{"compound": "Re (10-11) on a ZnSiAs2 (110) substrate", "method": "r²SCAN+rVV10 with HSE06 band edges", "remark": "this method failed a lab check: a barrier's change between two metals on one substrate", "Schottky barrier height for electrons [eV]": 0.83, "Schottky barrier height for holes [eV]": 0.86}
{"compound": "IrO2 (110)/ZrNCl monolayer", "method": "r²SCAN+rVV10 with HSE06 band edges", "remark": "this method failed a lab check: a barrier's change between two contacts, against spectra", "Schottky barrier height for electrons [eV]": 1.25, "Schottky barrier height for holes [eV]": 1.631}
{"compound": "O in place of N at the interface of Pd(001) on GaN(0001)", "system": "1.42×10¹⁴ per cm²", "method": "HSE06", "remark": "the cell has a built-in field; a lone dopant may differ; an idealized interface; the same calculation in r2SCAN failed its lab check on Si and Ge", "electron barrier height [eV]": 1.65, "p-type Schottky barrier height [eV]": 1.54}
{"compound": "Ru (0001) on top of Y2Si2O7 (110)", "method": "r²SCAN+rVV10 with HSE06 band edges", "Schottky barrier height for electrons [eV]": 2.56}